r²SCAN gives orthorhombic Sr2Zn3In [Fmmm] a resistivity times mean free path along worst axis of 22.4 ×10⁻¹⁶ Ω m². HSE gives Rb4OsO4 [I4/m] a calculated band gap of 2.28 eV.